Task: estimate the r2SCAN meta-GGA result for Ta6CoAl2 (P-62m).
Answer: elastic constant C11 341 GPa, elastic constant C12 120 GPa, elastic constant C13 153 GPa, elastic constant C33 288 GPa and elastic constant C44 109 GPa

Q: What does r²SCAN+rVV10 give for Bi6MnTe10 (R-3m)?
A: The elastic constant C11 is 70.2 GPa, the elastic constant C12 is 21.4 GPa, the elastic constant C13 is 19.4 GPa, the elastic constant C33 is 34.8 GPa, the elastic constant C44 is 19.5 GPa and the elastic constant C14 is -8.6 GPa.

Q: What does r²SCAN+rVV10 give for C10H11BrO3 (Cc)?
A: The elastic constant C44 is 3.7 GPa, the elastic constant C55 is 9.3 GPa, the elastic constant C66 is 7.7 GPa, the elastic constant C15 is -3.8 GPa, the elastic constant C25 is 0.4 GPa and the elastic constant C35 is -1.4 GPa.

Q: What does r²SCAN+U+rVV10 give for Al2VCl8 (C2/c)?
A: The elastic constant C11 is 27.7 GPa, the elastic constant C12 is 10.4 GPa, the elastic constant C13 is 10.4 GPa, the elastic constant C22 is 14.5 GPa, the elastic constant C23 is 6.5 GPa and the elastic constant C33 is 27.4 GPa.

Task: estimate the r2SCAN meta-GGA result for Mg2Pd8Pt3 (P-1).
Answer: elastic constant C45 -13.8 GPa, elastic constant C46 -11.9 GPa and elastic constant C56 9.1 GPa

Q: What does r2SCAN meta-GGA give for Y4RuAg (F-43m)?
A: The elastic constant C11 is 86.8 GPa, the elastic constant C12 is 45.8 GPa and the elastic constant C44 is 17.5 GPa.

Q: What does r2SCAN meta-GGA give for Ni3Cu3Ga2 (Pmmm)?
A: The elastic constant C44 is 102 GPa, the elastic constant C55 is 108 GPa and the elastic constant C66 is 103 GPa.

Q: What does r²SCAN+U give for NiNbO4 (I4_1md)?
A: The elastic constant C11 is 350 GPa, the elastic constant C12 is 25.0 GPa, the elastic constant C13 is 137 GPa, the elastic constant C33 is 378 GPa, the elastic constant C44 is 95.1 GPa and the elastic constant C66 is 33.5 GPa.

Q: What does r²SCAN+rVV10 give for CuC10N2H6I4Cl2 (P-1)?
A: The elastic constant C11 is 23.0 GPa, the elastic constant C12 is 6.3 GPa, the elastic constant C13 is 14.9 GPa, the elastic constant C22 is 25.7 GPa, the elastic constant C23 is 6.9 GPa and the elastic constant C33 is 16.8 GPa.

Task: estimate the r2SCAN meta-GGA result for Ca2AgO3 (C2/m).
Answer: elastic constant C11 226 GPa, elastic constant C12 74.9 GPa, elastic constant C13 77.6 GPa, elastic constant C22 245 GPa, elastic constant C23 51.2 GPa and elastic constant C33 153 GPa

Task: estimate the r²SCAN+rVV10 result for Ba2Ge2Se5 (Pnma).
Answer: elastic constant C44 27.3 GPa, elastic constant C55 14.8 GPa and elastic constant C66 15.1 GPa

Task: estimate the r²SCAN+rVV10 result for C18H24K2O8S2 (P-1).
Answer: elastic constant C11 23.4 GPa, elastic constant C12 9.6 GPa, elastic constant C13 8.7 GPa, elastic constant C22 34.4 GPa, elastic constant C23 18.2 GPa and elastic constant C33 40.6 GPa

Q: What does r2SCAN meta-GGA give for In2AlP3 (I-4m2)?
A: The elastic constant C11 is 137 GPa, the elastic constant C12 is 32.5 GPa, the elastic constant C13 is 58.0 GPa, the elastic constant C33 is 109 GPa, the elastic constant C44 is 50.8 GPa and the elastic constant C66 is 26.2 GPa.

Task: estimate the r2SCAN meta-GGA result for Pd2Si (Pnma).
Answer: elastic constant C11 227 GPa, elastic constant C12 176 GPa, elastic constant C13 143 GPa, elastic constant C22 208 GPa, elastic constant C23 157 GPa and elastic constant C33 280 GPa

Task: estimate the r2SCAN meta-GGA result for Co2RuIr2 (P-3m1).
Answer: elastic constant C11 570 GPa, elastic constant C12 197 GPa, elastic constant C13 142 GPa, elastic constant C33 536 GPa, elastic constant C44 136 GPa and elastic constant C14 18.5 GPa

Q: What does r2SCAN meta-GGA give for SrCa2PdPt6B2 (R-3m)?
A: The elastic constant C11 is 252 GPa, the elastic constant C12 is 94.4 GPa, the elastic constant C13 is 83.0 GPa, the elastic constant C33 is 254 GPa, the elastic constant C44 is 43.4 GPa and the elastic constant C14 is 6.5 GPa.